First-principles data

SevenNet-0 (machine-learned potential) gives tetragonal Cl5 I1 K2 Re1 (#107) a ΔE<sub>f</sub> of -1.26 eV per atom. LDA predicts that SnPtS4 (P2/m) (remark: doubtful: it includes the strain energy of another functional's geometry) has a ΔE<sub>f</sub> of -0.55 eV per atom. PW91 predicts that In2ScAlN4 (P2/m) (remark: doubtful: it includes the strain energy of another functional's geometry) has a ΔE<sub>f</sub> of -0.52 eV per atom. PBE+rVV10L gives a sheet of Bi4Te3S3 (remark: doubtful: it includes the strain energy of another functional's geometry) a ΔE<sub>f</sub> of -0.23 eV per atom. rev-vdW-DF2 gives tetragonal TlInSe2 (I4/mcm) a ΔE<sub>f</sub> of -0.53 eV per atom. PBE gives TiReSi (P-62m) a ΔE<sub>f</sub> of -0.73 eV per atom. WC gives ordered Ba<sub>0.5</sub>Sr<sub>0.5</sub>Zr<sub>0.5</sub>Ti<sub>0.5</sub>O<sub>3</sub> (F-43m) a ΔE<sub>f</sub> of -3.29 eV per atom. SevenNet-l3i5 (machine-learned potential) gives Mn2SiGe (P21) a ΔE<sub>f</sub> of -0.31 eV per atom.